[r2SCAN meta-GGA] D022 VAl3 (I4/mmm), (100) surface, 7.5 Å film: electronic DOS in a window of about ±0.2 eV centered on the Fermi energy = 0.459 states/eV per atom, spin polarization near EF = -27.44 %, max. atomic spin moment ms = 1.573 μB